Computed values

TASK gives an N vacancy close to the interface between SiO₂ and the underlying Si₃N₄ (d = 1.8 Å from interface 1 into a-Si₃N₄, local coordination 3 × Si) (remark: one site in one model; shallow levels aren't counted; the defect moves or rebonds away from this site) a stable defect charge at EF − EV = 0, with EV that of a-Si₃N₄ of 1 e and a stable charge state at the CBM of amorphous Si₃N₄ of -1 e.